monoclinic I5 In3 Tl2 (C2/m) / r2SCAN+rVV10 / bulk modulus 18 GPa